We ran PBEsol on the neutral point defect V_Si (next to 1 Mo, 5 Si and 4 W) in ordered W0.5Mo0.5Si2 (P4/mmm) (calculated in a cell of 24 atoms) and found that its density of states within about 0.4 eV of the Fermi level is 0.349 states/eV per atom.